Simulation summary

- Cu<sub>3</sub>InTe<sub>4</sub> (P-4m2, No. 115), (001) surface: DFT-r2SCAN γ<sub>surf</sub> 0.33 J m-2
- CoFe<sub>3</sub> (P4/mmm, No. 123), (110) surface: DFT-r2SCAN γ<sub>surf</sub> 2.79 J m-2
- Cu2Se3 (Pmma), (010) surface: DFT-r2SCAN γ<sub>surf</sub> 0.29 J m-2
- BaGaGe (P6<sub>3</sub>/mmc, No. 194), (10-13) surface: DFT-r2SCAN γ<sub>surf</sub> 0.61 J m-2